Computed values

Crystal	Symmetry	Case	Functional	Remark	Surface energy [J/m²]
stannous sulfide(100) surface	P213	-	r²SCAN+rVV10	-	0.41
K2InGaSn4(012) surface	P212121	-	r²SCAN+rVV10	may be polar	0.61
Cs3AsTe3	P213	(210) surface	r²SCAN+rVV10	perhaps lowered by a distortion	0.24
InSi2P(11-2) surface	P21	-	r²SCAN+rVV10	may be polar	1.16
AgCoPtO4(013) surface	Imma	without spin polarization	r2SCAN	may be polar	1.57
CsNa7Br2	P4/mmm	(110) surface	r²SCAN+rVV10	-	0.23
GdFeNi2Cu2(111) surface	Cmmm	-	r2SCAN	-	1.85
NaAg3In4S8(11-26) surface	R-3m	-	r2SCAN	perhaps lowered by a distortion	0.46
Na4GaAlTa2O10(21-1) surface	Cc	-	r2SCAN	-	1.18
chalcopyrite CuBTe2(211) surface	-	-	r2SCAN	-	0.47
Bi2PTe3I2Br(021) surface	Cm	-	r²SCAN+rVV10	-	0.40
Zr3Ta2Ge3(10-10) surface	P63/mcm	-	r2SCAN	-	2.07